Computed values

- hafnium iron germanide Hf<sub>2</sub>FeGe (P2<sub>1</sub>/m): r2SCAN meta-GGA largest spin moment within a sphere 2.05 μB
- MnAg<sub>2</sub>Au<sub>5</sub> intermetallic (I4/mmm): r2SCAN meta-GGA volume 17.2 Å³/atom